Relaxed structures from a DFT study of the gas-phase oxidative addition Mo(C6H6)(CO)2 + Si2H6 → Mo(C6H6)(SiH3)2(CO)2

They can include metastable forms and fragments. Learned potentials proposed many of the starting structures.

A free molecule (8 C, 12 H, 1 Mo, 2 O and 2 Si atoms, singlet), relaxed in ωB97X-D3(BJ):
25
pbc="F F F"
Mo 0.082 0.18 -0.122
C -0.34 -2.071 -0.285
H -0.166 -2.691 -1.164
C -1.606 -1.439 -0.1
H -2.39 -1.575 -0.848
C -1.83 -0.596 1.002
H -2.783 -0.073 1.102
C -0.783 -0.361 1.934
H -0.926 0.327 2.767
C 0.439 -1.087 1.813
H 1.228 -0.941 2.554
C 0.66 -1.939 0.717
H 1.621 -2.443 0.604
C -0.516 2.044 -0.311
O -0.885 3.131 -0.407
C 1.628 0.368 -1.323
O 2.541 0.456 -2.019
Si 1.795 1.552 1.114
H 1.314 1.911 2.486
H 3.065 0.795 1.344
H 2.198 2.832 0.47
Si -0.897 0.392 -2.434
H -2.35 0.752 -2.401
H -0.847 -0.914 -3.165
H -0.253 1.391 -3.328

The reactants' complex (8 C, 12 H, 1 Mo, 2 O and 2 Si atoms, singlet), relaxed in ωB97X-D3(BJ):
25
pbc="F F F"
Mo -0.074 0.299 0.468
C -0.82 2.495 0.336
H -0.227 3.398 0.486
C -1.503 1.891 1.441
H -1.426 2.331 2.436
C -2.267 0.733 1.244
H -2.767 0.26 2.091
C -2.301 0.109 -0.037
H -2.844 -0.827 -0.178
C -1.663 0.73 -1.147
H -1.731 0.284 -2.14
C -0.949 1.939 -0.954
H -0.427 2.396 -1.797
C 1.47 0.664 1.668
O 2.365 0.877 2.354
C -0.021 -1.484 1.288
O -0.032 -2.535 1.762
Si 0.743 -1.261 -1.306
H 0.821 -0.657 -2.675
H 1.272 0.406 -0.595
H -0.257 -2.368 -1.484
Si 2.799 -2.262 -0.896
H 2.824 -2.87 0.463
H 3.869 -1.224 -0.946
H 3.146 -3.324 -1.883
